Calculated properties

| crystal | system | theory | remark | surface reaction barrier starting from the adsorbed state [eV] | transition-state energy relative to the separated reactants [eV] |
|---|---|---|---|---|---|
| bare Ru(0001) | reaction TaCl5 → TaCl4* + Cl*, 1.01 nm² cell | optB88-vdW//r2SCAN+rVV10 | r2SCAN+rVV10 missed its lab check on barriers | 0.13 | -3.22 |